Formula & Symmetry & Case & Functional & Remark & Relative energy vs. the P63/m polymorph [meV atom⁻¹] \\
\hline
beta-N$_4$Si$_3$ & - & initial structure: P63 & r²SCAN+D3(BJ) & - & 0.00 \\
β-Ge$_3$N$_4$ & - & initial structure: P63 & r²SCAN & doubtful: it includes the strain energy of another functional's geometry & -0.01 \\
Sb$_4$Si$_3$ & P6$_3$ & - & LAK & doubtful: it includes the strain energy of another functional's geometry & -42.50 \\